First-principles data

[LDA] (001)-oriented scandium monosilicide surface (space group Pnma, No. 62), 5.3 Å film: density of states within about 0.2 eV of the Fermi level = 1.225 states/eV per atom
[PBEsol] ordered Ta0.75Nb0.25Fe3 (space group Im-3m, No. 229): volume = 11.9 Å³/atom
[HSE06] ordered Ga0.5Al0.5N, (010)-oriented film, about 8 Å thick: calculated smallest direct gap = 3.075 eV
[r2SCAN+D3(BJ)] Cd2Zn2S3Se (space group R3m), neutral S-on-Se antisite, 32-atom cell: calculated widest gap near the Fermi level = 1.704 eV, calculated gap between filled and empty levels = 1.704 eV
[MS-PBEl] Al2LaC2 (space group P-3m1, No. 164), neutral Va_C defect, 30-atom cell, from the pure elements (remark: doubtful: it includes the strain energy of another functional's geometry): formation energy = 1.68 eV
[HSE06] (001)-oriented NiHf3Ge2 surface (space group Pnma, No. 62), 10.2 Å film: calculated band gap = 0.00 eV
[PBEsol] Bi2EuO4Cl (space group P4/mmm, No. 123), Br_Cl defect, 1 in 4: density of states within about 0.4 eV of the Fermi level = 0.653 states/eV per atom, spin polarisation near the Fermi level = 99.90 %, net spin moment of the cell = 24 μB, largest spin moment on one atom = 6.064 μB
[PBEsol] CaLi4Sb2 (space group R-3m, No. 166): elastic constant C13 = 11.10 GPa, elastic constant C33 = 65.24 GPa, elastic constant C44 = 21.70 GPa, Poisson's ratio (Hill average) = 0.173, longitudinal speed of sound in a polycrystal = 4.509 km/s, transverse speed of sound in a polycrystal = 2.835 km/s
[SG4] CsLaSeTe (space group R3m, No. 160): volume = 38.1 Å³/atom
[r2SCAN+SOC] Ga4ZnSr2Ge3 (space group P-4m2, No. 115), neutral Ge_Ga defect (site 3 of 3), 30-atom cell, from the pure elements (remark: doubtful: it includes the strain energy of another functional's geometry): formation energy = 0.37 eV
[HSE06] Zr5HfN6 (space group P-6m2, No. 187): density of states within about 0.4 eV of the Fermi level = 0.190 states/eV per atom
[r2SCAN] BiTl2NaI6 (space group R3, No. 146), Te_I defect (site 1 of 2), 1 in 18: net spin moment of the cell = 1 μB, largest spin moment on one atom = 0.435 μB
[PBEsol] AlCaF6 (space group Fm-3m, No. 225): bulk modulus = 61 GPa
[PBEsol] Ag2SrGeSi (space group I4mm, No. 107): density of states within about 0.4 eV of the Fermi level = 0.311 states/eV per atom
[PBEsol] Ni3PdSr2Ge4 (space group C222, No. 21): density of states within about 0.4 eV of the Fermi level = 0.588 states/eV per atom
[HSE06] (010)-oriented AgLaBaS3 surface (space group P21/m, No. 11), 6.4 Å film: calculated smallest direct gap = 2.285 eV